Simulation summary

Compound  Space group  Case  Functional  Remark  Result
La2Rh3Ge  R-3m  at the lattice parameters of Y2Rh3Ge  hybrid DFT (HSE06)  -  DOS within ~0.2 eV of EF 0.407 states/eV per atom
PbMgCd2Zn2Se6  Cm  -  DFT (PBEsol)  -  calculated electronic band gap 1.36 eV
Ca2HgCuP2  P-6m2  -  DFT (r2SCAN)  -  V/N 20.8 Å^3/atom
Si2Ge3C  Imm2  +1% (001) biaxial strain, out-of-plane dimension fixed  DFT (PBEsol)  -  DOS within ~0.2 eV of EF 0.049 states/eV per atom; elastic strain energy 2.491 meV/atom; average in-plane stress (tensile positive) 2.207 GPa
MoGaSb  I4mm  -  DFT (r2SCAN)  doubtful  room-temperature resistivity 45.2 μΩ cm
SrCaSc2P2O2  Pm  -  DFT (r2SCAN)  doubtful: the cell and its end members may not have kept one structure  ΔE_mix vs. Pmc21 SrScPO and Pmc21 CaScPO 23.45 meV/atom
In3AlSbP3  Pm  -  PET-OMAD-S (machine-learned potential)  -  bulk modulus B 60 GPa
AgCu  P6_3/mmc  at the lattice parameters of SnCu  M06-SX  -  calculated electronic band gap 0.00 eV